Compound  Symmetry  Case  Functional  Remark  ε(+3/+2) − E_v [eV]  E_c − ε(+3/+2) [eV]  ε(+2/+1) − E_v [eV]  E_c − ε(+2/+1) [eV]  ε(+1/0) − E_v [eV]  E_c − ε(+1/0) [eV]
Hf2ON2  I4/mmm  point defect V_N  DD-RSH-CAM  further charges may be stable  1.13  2.73  1.70  2.16  3.82  0.04